## Sb4Se3S3 [P21/m], (10-1) surface, terminated by Se over Se, from the bulk band edges
r2SCAN+rVV10 results
EA: 4.66 eV

## BiSeBr [Pnma], (101) surface, terminated by Br over Br and Bi, from the bulk band edges
r2SCAN+rVV10 results
EA: 4.43 eV

## C6H6CdN10O2S [P-1], (101) surface, terminated by NS over N, from the bulk band edges
r2SCAN+rVV10 results
EA: 2.99 eV

## Ag2HgGeTe4 [I-4], (112) surface, terminated by 3 Te over Ag2HgGe, from the bulk band edges
HSE06 hybrid DFT results
EA: 4.96 eV

## Co3AsO8 [C2/m], (11-1) surface, terminated by CoAsO4 over 2 O, from the bulk band edges
r2SCAN+U results
EA: 5.66 eV

## MgZnSnF6 [P312], (10-11) surface, terminated by F over F and Zn, from the bulk band edges
HSE06 hybrid DFT results
EA: 2.41 eV

## Al2MoO6 [P42/mnm], (110) surface, terminated by O (out of 3 O) over 2 O (out of 3 O) and Al4Mo2O6, from the bulk band edges
r2SCAN meta-GGA results
EA: 6.48 eV

## Hg2Cd2ZnTe5 [I-4m2], (001) surface, terminated by a half-occupied layer of Hg over Te and Cd, from the bulk band edges
HSE06 hybrid DFT results
EA: 4.35 eV

## C18H12Dy2O14 [P-1], (110) surface, ending in H (out of HO) over O (out of HO), half a plane of H, H (out of HO), O (out of HO) and 2 C, from the bulk band edges
HSE06 hybrid DFT results
remark: 4f levels left out
EA: 3.35 eV

## cubic antiperovskite Na3OCl, (100) surface, terminated by NaCl over Na2O, from the bulk band edges
r2SCAN meta-GGA results
EA: 1.09 eV

## alpha-Al2O3 [R-3c], (0001) surface, terminated by Al over 3 O, from the bulk band edges
HSE06 hybrid DFT results
EA: -0.69 eV
expt.: Al2O3 (phase not stated): electron affinity = 1.92 eV

## SrBiO2Br [Cmcm], (130) surface, terminated by BiO2Br over Sr, from the bulk band edges
r2SCAN meta-GGA results
EA: 1.72 eV

## ZnSiN2 [I-42d], (101) surface, terminated by a half-occupied layer of N over Zn, from the bulk band edges
HSE06 hybrid DFT results
EA: 2.18 eV

## BaGe2F6 [C2/c], (11-1) surface, terminated by F over F (out of GeF), Ge (out of GeF) and F, from the bulk band edges
r2SCAN meta-GGA results
EA: 1.79 eV

## Sr6Sc2Al4O15 [C2], (100) surface, ending in O over O and Al, from the bulk band edges
HSE06 hybrid DFT results
EA: 1.69 eV

## InTe [R3m], (0001) surface, terminated by Te over In, from the bulk band edges
r2SCAN+rVV10 results
EA: 4.08 eV

## cobaltite (CoAsS), (010) surface, terminated by S over Co, from the bulk band edges
HSE06 hybrid DFT results
EA: 4.26 eV

## La3AgSnS7 [P63], (11-20) surface, ending in half a plane of Ag2Sn2S2 over 2 S, from the bulk band edges
HSE06 hybrid DFT results
EA: 3.12 eV

## Pr2SiO4(CN2) [P-1], (001) surface, ending in ON over Pr, from the bulk band edges
HSE06 hybrid DFT results
remark: 4f levels left out
EA: 0.97 eV

## HfZrSe4 [C2/m], (100) surface, terminated by 2 Se over HfZr, from the bulk band edges
HSE06 hybrid DFT results
EA: 5.15 eV

## Sr3Ti2VO9 [C2/m], (110) surface, terminated by a half-occupied layer of O over SrVO, from the bulk band edges
HSE06 hybrid DFT results
EA: 4.23 eV

## Rb2SnAs2 [Ibam], (130) surface, ending in Rb over half a plane of As and As, from the bulk band edges
r2SCAN+rVV10 results
EA: 1.37 eV

## CaMg5As4 [P-3m1], (10-10) surface, terminated by a half-occupied layer of CaMg over Mg2As2, from the bulk band edges
r2SCAN meta-GGA results
EA: 1.93 eV

## C10H14N2O8P2Zn2 [P21/c], (10-1) surface, terminated by a half-occupied layer of H over HO (out of HO2), HP, CH, CO2, H, ZnN, C, C, C, C, C, C, ZnN, H, CO2, CH, H, HP, HO2 and 2 H, from the bulk band edges
HSE06 hybrid DFT results
EA: 3.31 eV

## AgGaTeSe [Cc], (11-1) surface, terminated by Ag over Se, from the bulk band edges
HSE06 hybrid DFT results
EA: 4.11 eV

## AgCu2PS4 [I-42m], (112) surface, terminated by S over AgCu2P, from the bulk band edges
HSE06 hybrid DFT results
EA: 3.95 eV

## Ba2ZnSbP [P21/m], (001) surface, terminated by Ba over Sb, from the bulk band edges
HSE06 hybrid DFT results
EA: 1.47 eV

## TeSeO4 [Cc], (100) surface, terminated by O over TeSeO2, from the bulk band edges
HSE06 hybrid DFT results
EA: 3.53 eV

## piemontite (Ca2MnAl2Si3O12(OH)), (100) surface, terminated by Ca over O, O and O, from the bulk band edges
r2SCAN+U results
EA: 3.38 eV

## Sr2Bi2O2Se3 [C2/m], (20-1) surface, terminated by Se over Bi, from the bulk band edges
r2SCAN meta-GGA results
EA: 3.44 eV

## CuFeO(PO4) [Pnma], (010) surface, terminated by a half-occupied layer of Cu over O, from the bulk band edges
r2SCAN+U results
EA: 5.71 eV

## Tm2(C2O4)3·6H2O [P-1], (112) surface, terminated by 2 O over H, from the bulk band edges
r2SCAN+rVV10 results
remark: 4f levels left out
EA: 3.19 eV